When BaAl2Po4 in No. 97 is calculated with MS0, the reciprocal of the direction-averaged inverse hole effective mass is 0.251 m_0.